Q: What does PBEsol on r²SCAN geometries give for Si migration by the vacancy mechanism in Au (Fm-3m) (on Au's site, paired with a vacancy of Au) (remark: not checked against measurements)?
A: The maximum saddle-point energy of the dopant-moving jumps, with the lowest dopant–vacancy pair as zero is 0.01 eV.